The (001) surface of orthorhombic KCN (space group Pmmn, orthorhombic) (5.3 Å film) was studied in r2SCAN, where its electron affinity equals 0.7 eV.
The (100) surface of γ-TeO2 (space group P212121, orthorhombic) (6.4 Å film) was studied in PBEsol, where its electron affinity equals 3.9 eV.
The (100) surface of In2AlPSb2 (space group I-4m2, tetragonal) (6.6 Å film) was studied in LDA, where its electron affinity equals 4.8 eV.
Within optB88-vdW, the (001) surface of TaNO (space group C2/m, monoclinic) (6.4 Å film) is found to have an electron affinity of 4.2 eV.
Within PBEsol, the (101) surface of NaBeP (space group P4/nmm, tetragonal) (13.0 Å film) is found to have an electron affinity of 3.8 eV.
Within rev-vdW-DF2, a freestanding sheet of Ga2Se5 (space group C2/m, monoclinic) (2 layers) is found to have an electron affinity of 4.2 eV.
Within PBEsol, the (100) surface of KNaCdSnS4 (space group I-4, tetragonal) (7.0 Å film) is found to have an electron affinity of 4.0 eV.
The (11-20) surface of CuGaTe2 (space group P3m1, trigonal) (8.5 Å film) was studied in mBEEF, where its electron affinity equals 4.3 eV.
The (100) surface of Mg2C3 (space group Pnnm) (13.2 Å film) was studied in HSE06, where its electron affinity equals 3.2 eV.
Within r2SCAN, the (10-10) surface of Al3AsSb2 (space group P63mc) (11.0 Å film) is found to have an electron affinity of 3.9 eV.
The (100) surface of K3H2F (space group Immm) (5.8 Å film) was studied in HSE06, where its electron affinity equals 0.7 eV.
Within HSE06, the (11-20) surface of MgHg3S3Se (space group R3m) (10.4 Å film) is found to have an electron affinity of 4.5 eV.
Within HSE06, the (100) surface of Ag2SiS3 (space group Cmc21, orthorhombic) (11.4 Å film) is found to have an electron affinity of 3.5 eV.
Within rMGGAC, the (110) surface of Mg2HfO4 (space group C2/m) (12.6 Å film) is found to have an electron affinity of 1.9 eV.
The (001) surface of K2Pd3Te4 (space group Fmmm, orthorhombic) (6.7 Å film) was studied in optB88-vdW, where its electron affinity equals 3.2 eV.
Within HSEsol, the (010) surface of KNO2 (space group P21/c, monoclinic) (14.3 Å film) is found to have an electron affinity of 2.0 eV.